Simulation summary

With r2SCAN+D3(BJ), we obtain for a Cl dopant on a S site in PdSeS in P3m1, trigonal (1 of 9 replaced) a substitution energy of -0.26 eV.